DFT results

Compound	Space group	Case	Theory	Density of states within about 0.2 eV of the Fermi level [states/eV per atom]
HfIr2In (100)	I4/mmm	8.6 Å thick film	DFT-HSE06	0.407